Simulation summary

| Compound | Space group | Method | DOS near E<sub>F</sub> (about ±0.2 eV) [states/eV per atom] |
|---|---|---|---|
| Ru2Pt | C2/c | DFT (LDA) | 1.059 |
| WNbN2Br2 | #8 | PBE+D3(BJ) | 0.300 |